Simulation summary

Compound; Symmetry; System; Functional; Remark; Result
beta-Ga2O3; C2/m; point defect Cr_Ga, on the Ga site with 4 O neighbours at a mean 1.84 Å, net spin 1 μB at charge +2 and 2 μB at charge +1, in a metastable form at charge +1; HISS + one-dimensional multiphonon theory with HSE06 coupling; "the host also self-traps holes; the repulsion is overstated; such values missed their lab check badly, and real capture can be far faster"; σp (direct multiphonon, 300 K, q = +1) 3.6e-21 cm²
α-quartz SiO2; P3221; B on Si's site next to a vacancy of O, net spin 0 μB at charge +1 and 1 μB at charge 0, in a metastable form at charge +1; DD-r2SCAN + one-dimensional multiphonon theory with HSE06 coupling; "the carrier changes its orbital on the way; from an extrapolated curve; other routes probably dominate; such values missed their lab check badly, and real capture can be far faster"; electron capture cross section by direct multiphonon emission at 300 K for the defect in charge state +1 2.9e-16 cm²
wurtzite AlN; P6_3mc; point defect Ni_Al, net spin 3 μB at charge 0 and 2 μB at charge -1; HISS + one-dimensional multiphonon theory with HSE06 coupling; "other routes probably dominate; such values missed their lab check badly, and real capture can be far faster"; σp (direct multiphonon, 300 K, q = -1) 1.9e-21 cm²
wurtzite GaN; -; (Li_Ga–H_i) defect complex, net spin 2 μB at charge +1 and 1 μB at charge 0; DD-r2SCAN + one-dimensional multiphonon theory with HSE06 coupling; "the carrier changes its orbital on the way; from an extrapolated curve; such values missed their lab check badly, and real capture can be far faster"; σp (direct multiphonon, 300 K, q = 0) 9.6e-15 cm²
4H-SiC; P6_3mc; (V_C–V_C) defect complex, on the hexagonal site of C and the quasi-cubic site of C, net spin 0 μB at charge +2 and 1 μB at charge +1; HSE06 + one-dimensional multiphonon theory; "from an extrapolated curve; other routes probably dominate; such values missed their lab check badly, and real capture can be far faster"; "electron capture cross section by direct multiphonon emission at 300 K for the defect in charge state +2 1.1e-20 cm²; electron capture cross section by direct multiphonon emission at 150 K for the defect in charge state +2 4.9e-21 cm²; electron capture cross section by direct multiphonon emission at 450 K for the defect in charge state +2 4e-20 cm²; Cn (300 K, direct multiphonon capture, defect charge q = +2 before capture) 2.1e-13 cm³/s; Ea of the electron capture cross section around 300 K, defect initially in charge state +2 0.06 eV"
beta-Si3N4; P63/m; Ag on Si's site, net spin 3 μB at charge 0 and 2 μB at charge -1; HSE06 + one-dimensional multiphonon theory; "from an extrapolated curve; other routes probably dominate; such values missed their lab check badly, and real capture can be far faster"; "σp (direct multiphonon, 300 K, q = -1) 9.2e-15 cm²; σp (direct multiphonon, 150 K, q = -1) 1.5e-14 cm²; σp (direct multiphonon, 450 K, q = -1) 7.4e-15 cm²; hole capture coefficient Cp at 300 K by direct multiphonon capture, initial charge state -1 1.1e-07 cm³/s; activation energy of the hole capture cross section near 300 K for charge state -1 -0.02 eV"
monoclinic ZnGaInO4; P2/m; point defect Hg_Ga, with its cations ordered, net spin 0 μB at charge +1 and 1 μB at charge 0; HSE06 + one-dimensional multiphonon theory; such values missed their lab check badly, and real capture can be far faster; "σp (direct multiphonon, 300 K, q = 0) 3.2e-17 cm²; σp (direct multiphonon, 150 K, q = 0) 4.2e-17 cm²; σp (direct multiphonon, 450 K, q = 0) 2.8e-17 cm²; hole capture coefficient Cp at 300 K by direct multiphonon capture, initial charge state 0 2.6e-10 cm³/s; activation energy of the hole capture cross section near 300 K for charge state 0 -0.01 eV"
c-Si; -; point defect Pd_Si, net spin 0 μB at charge +2 and 1 μB at charge +1; HISS + one-dimensional multiphonon theory with HSE06 coupling; "the carrier changes its orbital on the way; such values missed their lab check badly, and real capture can be far faster"; σp (direct multiphonon, 300 K, q = +1) 5.3e-16 cm²
m-HfO2; -; point defect Hg_Hf, net spin 1 μB at charge -1 and 0 μB at charge -2; HSE06 + one-dimensional multiphonon theory; "the host also self-traps holes; other routes probably dominate; near or past the s-wave limit, so it only shows fast capture; depends on where the coupling is taken; such values missed their lab check badly, and real capture can be far faster"; "σp (direct multiphonon, 300 K, q = -2) 1.8e-15 cm²; σp (direct multiphonon, 150 K, q = -2) 2.1e-15 cm²; σp (direct multiphonon, 450 K, q = -2) 2.1e-15 cm²; hole capture coefficient Cp at 300 K by direct multiphonon capture, initial charge state -2 1.2e-08 cm³/s; activation energy of the hole capture cross section near 300 K for charge state -2 0.00 eV"
monoclinic ZrO2; P21/c; Cr on Zr's site, net spin 2 μB at charge 0 and 3 μB at charge -1; r2SCAN + one-dimensional multiphonon theory with HSE06 coupling; "the host also self-traps holes; from an extrapolated curve; near or past the s-wave limit, so it only shows fast capture; depends on where the coupling is taken; such values missed their lab check badly, and real capture can be far faster"; σp (direct multiphonon, 300 K, q = -1) 2.1e-14 cm²
bixbyite In2O3; Ia-3; vacancy of In, on the In site with 6 O neighbours at a mean 2.19 Å, net spin 2 μB at charge +1 and 1 μB at charge 0; HISS + one-dimensional multiphonon theory with HSE06 coupling; "the same atoms are lower as another defect; the host also self-traps holes; from an extrapolated curve; such values missed their lab check badly, and real capture can be far faster"; σp (direct multiphonon, 300 K, q = 0) 3e-15 cm²
zinc blende SiGe; -; point defect Pt_Si, an ordered alloy, net spin 2 μB at charge 0 and 1 μB at charge -1; DD-r2SCAN + one-dimensional multiphonon theory with HSE06 coupling; "the same atoms are lower as another defect; the spin is unsure; the carrier changes its orbital on the way; from an extrapolated curve; other routes probably dominate; such values missed their lab check badly, and real capture can be far faster"; σp (direct multiphonon, 300 K, q = -1) 1.8e-19 cm²